Hf2V2CN3(010) (space group C2/m, monoclinic), film thickness 7.7 Å | DFT-LDA | density of electronic states g(E) within roughly 0.2 eV on either side of the Fermi level 0.648 states/eV per atom
PtGe2(010) (space group Pnnm, orthorhombic), film thickness 6.2 Å | DFT (PBEsol) | density of electronic states g(E) within roughly 0.2 eV on either side of the Fermi level 0.493 states/eV per atom
NbSe2 (space group P63/mmc, hexagonal), 2D sheet, layer count 2 | r²SCAN+D3(BJ)-ATM | density of electronic states g(E) within roughly 0.2 eV on either side of the Fermi level 0.885 states/eV per atom
HfTiSi2 (space group Pmn21, orthorhombic) | DFT (PBEsol) | density of electronic states g(E) within roughly 0.2 eV on either side of the Fermi level 0.267 states/eV per atom
Pt2InAs (space group Pmn21) | revPBE | density of electronic states g(E) within roughly 0.2 eV on either side of the Fermi level 0.291 states/eV per atom
HfN (space group P63/mmc) | MS2 | density of electronic states g(E) within roughly 0.2 eV on either side of the Fermi level 0.257 states/eV per atom
TiGeSi (space group Fdd2), (010) surface, 4.3 Å film | WC | density of electronic states g(E) within roughly 0.2 eV on either side of the Fermi level 0.729 states/eV per atom
ε-TiO | DFT (PBEsol) (remark: doubtful) | density of electronic states g(E) within roughly 0.2 eV on either side of the Fermi level 0.135 states/eV per atom
Pt2GeSi(100) (space group Pmma, orthorhombic), film thickness 9.8 Å | DFT (r2SCAN) | density of electronic states g(E) within roughly 0.2 eV on either side of the Fermi level 0.163 states/eV per atom
SrScSn2Si2(010) (space group Amm2, orthorhombic), film thickness 4.2 Å | DFT (PBEsol) | density of electronic states g(E) within roughly 0.2 eV on either side of the Fermi level 0.584 states/eV per atom
TaAl3, thin (100)-oriented layer, t ≈ 8 Å, outermost Al atoms replaced with In | DFT-LDA | density of electronic states g(E) within roughly 0.2 eV on either side of the Fermi level 0.649 states/eV per atom
TiSi, thin (100)-oriented layer, with a thickness of about 10 Å | PW91 | density of electronic states g(E) within roughly 0.2 eV on either side of the Fermi level 0.564 states/eV per atom
Ti2NbAl3(10-10) (space group P-3m1, trigonal), film thickness 11.7 Å | DFT (PBE) | density of electronic states g(E) within roughly 0.2 eV on either side of the Fermi level 0.833 states/eV per atom
LiMg2Sn(010) (space group Cm, monoclinic), film thickness 6.7 Å | DFT-LDA | density of electronic states g(E) within roughly 0.2 eV on either side of the Fermi level 0.316 states/eV per atom
W2Mo, thin (001)-oriented layer, t ≈ 14 Å, outermost W atoms replaced with Ru | DFT (PBEsol) | density of electronic states g(E) within roughly 0.2 eV on either side of the Fermi level 0.744 states/eV per atom
NbRuAl2(100) (space group I-4m2, tetragonal), film thickness 7.9 Å | rSCAN | density of electronic states g(E) within roughly 0.2 eV on either side of the Fermi level 0.366 states/eV per atom
AlB2-type HfB2(11-20) (space group P6/mmm, hexagonal), film thickness 10.9 Å | DFT (PBEsol) | density of electronic states g(E) within roughly 0.2 eV on either side of the Fermi level 0.424 states/eV per atom
LiTiO2(110) (space group P4/mmm, tetragonal), film thickness 10.5 Å | DFT-LDA | density of electronic states g(E) within roughly 0.2 eV on either side of the Fermi level 0.275 states/eV per atom
NbPt2 (space group Immm, orthorhombic) | DFT (PBE) | density of electronic states g(E) within roughly 0.2 eV on either side of the Fermi level 0.536 states/eV per atom | avg. Fermi velocity v_F 6.271 10⁵ m/s
TiS (space group P-6m2) | optB88-vdW (remark: doubtful) | density of electronic states g(E) within roughly 0.2 eV on either side of the Fermi level 0.214 states/eV per atom
HfTe2 (space group P-3m1, trigonal), 2D sheet, layer count 3 | DFT (PBEsol) | density of electronic states g(E) within roughly 0.2 eV on either side of the Fermi level 0.276 states/eV per atom
orthorhombic PtSi (space group Pnma), (010) surface, 9.1 Å film | DFT (PBE) | density of electronic states g(E) within roughly 0.2 eV on either side of the Fermi level 0.373 states/eV per atom
InBi(100) (space group P4/nmm, tetragonal), film thickness 14.7 Å | DFT (PBEsol) (remark: doubtful) | density of electronic states g(E) within roughly 0.2 eV on either side of the Fermi level 0.506 states/eV per atom
L12 CoPd3(111), film thickness 4.5 Å | DFT (PBE) | density of electronic states g(E) within roughly 0.2 eV on either side of the Fermi level 1.524 states/eV per atom | spin polarization ratio near the Fermi energy -71.57 % | largest local magnetic moment (spin contribution) 2.178 μB